Calculated properties

crystal, space group, system, theory, result
CsEuPSe4, P21/m, 151Eu Mössbauer spectrum, r²SCAN+rVV10, Eu isomer shift relative to EuF₃ -12.3 mm/s; e²qQ for Eu -9.83 mm/s; electric field gradient Vzz at Eu -7.82 ×10²¹ V/m²; EFG asymmetry parameter η at the Eu site 0.41
pyrochlore Eu₂Ir₂O₇, -, 151Eu Mössbauer spectroscopy, r²SCAN, Eu isomer shift relative to EuF₃ -1.6 mm/s
EuPdGa₃, Cmcm, 151Eu Mössbauer spectroscopy, r²SCAN, Eu isomer shift relative to EuF₃ -9.1 mm/s; e²qQ for Eu -6.00 mm/s; electric field gradient Vzz at Eu -4.77 ×10²¹ V/m²; EFG asymmetry parameter η at the Eu site 0.26
EuPd₂Si₂, I4/mmm, 151Eu Mössbauer spectroscopy, r²SCAN, Eu isomer shift relative to EuF₃ -7.3 mm/s; e²qQ for Eu -1.62 mm/s; electric field gradient Vzz at Eu -1.29 ×10²¹ V/m²; EFG asymmetry parameter η at the Eu site 0.01
EuYPb₆, P4/mmm, 151Eu Mössbauer spectroscopy, r²SCAN, Eu isomer shift relative to EuF₃ -10.2 mm/s; e²qQ for Eu 2.98 mm/s; electric field gradient Vzz at Eu 2.37 ×10²¹ V/m²; EFG asymmetry parameter η at the Eu site 0.01
EuAsO₂Cl, P2₁/m, 151Eu Mössbauer spectroscopy, r²SCAN, Eu isomer shift relative to EuF₃ -13.1 mm/s; e²qQ for Eu 11.63 mm/s; electric field gradient Vzz at Eu 9.25 ×10²¹ V/m²; EFG asymmetry parameter η at the Eu site 0.66
EuCuSeF, P4/nmm, 151Eu Mössbauer spectroscopy, r²SCAN, Eu isomer shift relative to EuF₃ -13.6 mm/s; e²qQ for Eu 2.61 mm/s; electric field gradient Vzz at Eu 2.08 ×10²¹ V/m²; EFG asymmetry parameter η at the Eu site 0.00
SrEuAl3O7, Cmm2, 151Eu Mössbauer spectrum, r²SCAN, Eu isomer shift relative to EuF₃ 0.6 mm/s
NaEuCu2F8, I422, 151Eu Mössbauer spectrum, r²SCAN, Eu isomer shift relative to EuF₃ 1.4 mm/s
Eu₂Pt₂O₇ pyrochlore, -, 151Eu Mössbauer spectroscopy, r²SCAN, Eu isomer shift relative to EuF₃ 1.6 mm/s
EuHfRh₂, P4/mmm, 151Eu Mössbauer spectroscopy, r²SCAN, Eu isomer shift relative to EuF₃ -3.3 mm/s; e²qQ for Eu -22.57 mm/s; electric field gradient Vzz at Eu -18.0 ×10²¹ V/m²; EFG asymmetry parameter η at the Eu site 0.00
CsEu(CO₃)₂, C2/c, 151Eu Mössbauer spectroscopy, r²SCAN, Eu isomer shift relative to EuF₃ -0.8 mm/s
Eu₂BN₂Cl, R3̄m, 151Eu Mössbauer spectroscopy, r²SCAN, Eu isomer shift relative to EuF₃ -11.3 mm/s; e²qQ for Eu 24.68 mm/s; electric field gradient Vzz at Eu 19.6 ×10²¹ V/m²; EFG asymmetry parameter η at the Eu site 0.00
EuPdAl₄Si₂, P4/mmm, 151Eu Mössbauer spectroscopy, r²SCAN, Eu isomer shift relative to EuF₃ -10.2 mm/s; e²qQ for Eu 5.65 mm/s; electric field gradient Vzz at Eu 4.49 ×10²¹ V/m²; EFG asymmetry parameter η at the Eu site 0.00
CaEu₂V₂O₈, R3̄m, 151Eu Mössbauer spectroscopy, r²SCAN, Eu isomer shift relative to EuF₃ -11.3 mm/s; e²qQ for Eu -38.15 mm/s; electric field gradient Vzz at Eu -30.4 ×10²¹ V/m²; EFG asymmetry parameter η at the Eu site 0.00
C₁₈H₁₈Eu₂N₂O₂₂, P1̄, 151Eu Mössbauer spectroscopy, r²SCAN+rVV10, Eu isomer shift relative to EuF₃ 0.9 mm/s
EuScGe₂O₇, C2, 151Eu Mössbauer spectroscopy, r²SCAN, Eu isomer shift relative to EuF₃ 1.7 mm/s
Sr₂EuTl₃, P4/mmm, 151Eu Mössbauer spectroscopy, r²SCAN, Eu isomer shift relative to EuF₃ -8.7 mm/s; e²qQ for Eu 1.89 mm/s; electric field gradient Vzz at Eu 1.50 ×10²¹ V/m²; EFG asymmetry parameter η at the Eu site 0.02
skutterudite EuOs₄Sb₁₂, -, 151Eu Mössbauer spectroscopy, r²SCAN+rVV10, Eu isomer shift relative to EuF₃ -12.0 mm/s; e²qQ for Eu 0.00 mm/s
EuCl3, P21/m, 151Eu Mössbauer spectrum, r²SCAN+rVV10, Eu isomer shift relative to EuF₃ -2.2 mm/s
LiEu(SO4)2, P-4n2, 151Eu Mössbauer spectrum, r²SCAN, Eu isomer shift relative to EuF₃ -1.5 mm/s
Eu2Cu6P5, I4/mmm, 151Eu Mössbauer spectrum, r²SCAN, Eu isomer shift relative to EuF₃ -9.4 mm/s; e²qQ for Eu 0.60 mm/s; electric field gradient Vzz at Eu 0.48 ×10²¹ V/m²; EFG asymmetry parameter η at the Eu site 0.00
EuNpO₄, R3̄m, 151Eu Mössbauer spectroscopy, r²SCAN, Eu isomer shift relative to EuF₃ -0.5 mm/s
Ra₂Eu(BO₃)₂, C2/m, 151Eu Mössbauer spectroscopy, r²SCAN, Eu isomer shift relative to EuF₃ -12.4 mm/s; e²qQ for Eu -12.97 mm/s; electric field gradient Vzz at Eu -10.3 ×10²¹ V/m²; EFG asymmetry parameter η at the Eu site 0.38